| Formula | Symmetry | Case | Theory | Result |
|---|---|---|---|---|
| cadmium beryllium telluride (CdBe3Te4) | No. 25 | - | DFT-PBEsol | softest optical mode frequency at q = 0 (negative if unstable) 46.35 cm⁻¹ |
| YSc3O8 | Cm | - | DFT-r2SCAN | softest optical mode frequency at q = 0 (negative if unstable) 151.8 cm⁻¹; mean high-frequency relative permittivity 4.330; direction-averaged n(0) 2.081 |
| InYO2S | No. 99 | - | DFT-PBEsol | softest optical mode frequency at q = 0 (negative if unstable) 124.3 cm⁻¹; mean high-frequency relative permittivity 5.123; direction-averaged n(0) 2.263 |
| NbGa | Cmcm | -1.5% biaxial strain in the (010) plane, other dimensions held | HSEsol | softest optical mode frequency at q = 0 (negative if unstable) 97.55 cm⁻¹ |
| hafnium carbide (Hf3C) | No. 71 | constrained to the Ti3C lattice | DFT-r2SCAN | softest optical mode frequency at q = 0 (negative if unstable) 122.2 cm⁻¹ |
| AgSbS | No. 12 | at 4.5 GPa | DFT-PBEsol | softest optical mode frequency at q = 0 (negative if unstable) 46.89 cm⁻¹ |
| Y2Sc2AlN5 | R3m | +2% uniaxial strain along [1-100], other dimensions held | DFT-PBEsol | softest optical mode frequency at q = 0 (negative if unstable) 99.25 cm⁻¹ |
| NaBi2TaO6 | R3 | +3% biaxial strain in the (10-10) plane, other dimensions held | DFT-PBEsol | softest optical mode frequency at q = 0 (negative if unstable) 70.71 cm⁻¹; mean high-frequency relative permittivity 5.372; direction-averaged n(0) 2.318 |